Calculated properties

We ran Boltzmann equation in the hybrid HSE06, with Mg's mass set to 112.3 on MgZnSeS in P3m1, #156 (temperature: 300, mass of: Mg, mass: 112.3) and found that its share of the lattice thermal conductivity that is tunnelling between modes at 300 K by the Boltzmann equation in HSE06, with one element's mass changed is 0.00 %, its share of the heat-carrying phonons' scattering that is by four-phonon collisions at 300 K by the Boltzmann equation in HSE06, with one element's mass changed is 15.0 %, its free path beyond which half of the heat is carried at 300 K by the Boltzmann equation in HSE06, with one element's mass changed is 190.4 nm, its lattice thermal conductivity along a at 300 K by the Boltzmann equation in HSE06, with one element's mass changed is 17.20 W/(m K), its lattice thermal conductivity along b at 300 K by the Boltzmann equation in HSE06, with one element's mass changed is 17.20 W/(m K) and its lattice thermal conductivity along c at 300 K by the Boltzmann equation in HSE06, with one element's mass changed is 14.08 W/(m K). We ran strained cells' levels (r2SCAN, without spin-orbit coupling) on ordered MgTe0.8S0.2 in I-4, #82 (temperature: 600, bands: hse06, carriers: electrons, doping: 19) and found that its electrons' deformation potential is 3.1 eV. We ran r2SCAN+rVV10 on BaAlGeF in P4/nmm, #129 and found that its mean absorption of a small sphere in water from 400 to 700 nm is 3.2 μm² per μm³. When Ca2CoTaO6 in P21/m, #11 is calculated with r2SCAN+U, the largest atomic moment is 2.98 μB, the magnetisation is 0.00 T and the lead of parallel spins over the best other order is -143 meV per magnetic atom. When CaIn2O4 in Fd-3m is calculated with r2SCAN, of the electrons alone, at long wavelengths, the birefringence is 0.000 and the refractive index is 1.927. We ran r2SCAN+D4 on germanium ditelluride in P63/mmc, #194 and found that its formation energy is 0.1 eV/atom. We ran HSE06 on AgCu2PS4 in Pmn21, #31 and found that its volume is 19 Å³/atom. We ran r²SCAN on ScMgTl in P63/mmc and found that its formation energy is -0.3 eV/atom.